Simulation summary

With RPBE//r2SCAN+rVV10, we obtain for the reaction SiH2Cl* + H* → SiH2* + HCl(g) (elimination from an adsorbed fragment; the group's Cl leaves with the other site's H, and its Si atom bonds to that site) at the two atoms of one dimer (Si-SiH2Cl and Si-H) on otherwise H-saturated Si(001)(2×1) (surface cell area 2.36 nm²) (remark: not checked against measurements) an activation energy from the start of the reaction path of 2.46 eV and a reverse activation energy from the adsorbed products of 0.56 eV.

Calculations on the reaction O-SiCl3* + H2O + H2O → O-SiCl2(OH)* + HCl + H2O (co-reactant's ligand exchange; following O-H* + SiCl4 → O-SiCl3* + HCl; the grafted Si is bonded to one O of the surface) on α-cristobalite SiO2(101) with 4.9 single silanols per nm² (1.63 nm² cell) with rev-vdW-DF2//r2SCAN+rVV10 (remark: r2SCAN+rVV10 missed its lab check on barriers; a higher saddle may lie on the way) yield an energy barrier measured from the adsorbed state of 0.64 eV, an apparent barrier referenced to separated reactants of -0.78 eV, an Eb,rev from an intermediate state of 0.46 eV and an Ea,overall incl. desorption (largest energy increase from any state to a later one) of 1.33 eV.